Simulation summary

DFT-PBE predicts that CsLi2AuS2 [C2/m] (remark: doubtful) has a mean distance from Au to its 2 nearest neighbours of 2.343 Å.
DFT-PBEsol gives AgAuK4P2 [#12] a mean distance from Au to its 2 nearest neighbours of 2.394 Å and a mean distance from Ag to its 2 nearest neighbours of 2.423 Å.